Formula, System, Functional, Remark, Result
isolated slab with 6 metal-atom layers built from bulk P42/nmc ZrO2 in the (001) orientation, "indices defined for lattice constants 3.6, 3.6, 5.2 Å, nothing adsorbed", r²SCAN on r²SCAN+rVV10 geometries, not checked against measurements; it may have no barrier to the lower form; only metastable, surface energy (mean of both faces) 1.4 J/m^2; excess energy over the monoclinic bulk crystal (space group P21/c) 452.0 meV per cation; vacuum-level difference ΔE_vac between the two sides (absolute value) 0.00 eV
unsupported 8-cation-layer Hf0.5Zr0.5O2 (110) slab cleaved from the monoclinic P21/c phase, "alternating planes of hafnium and zirconium, oxygen atoms added as peroxide, 3 on each face per 38 Å² cell", one-shot HSE06 on r²SCAN+rVV10 orbitals and geometries, not checked against measurements, "surface energy (mean of both faces, relative to the crystal and free O2 at 0 K) 2.3 J/m^2; relative energy ΔE taking the bulk m-phase (P21/c) and isolated O2 at 0 K as zero 692.5 meV per cation; bulk energy difference ΔE, parent phase minus monoclinic (P21/c) phase 0.1 meV per cation; surface peroxide formation energy E_f per extra O atom (bare slab reference, O2 reservoir, negative if favorable) 0.699 eV; IE shift vs. bare film (from bulk E_v, avg. of both faces) 2.05 eV"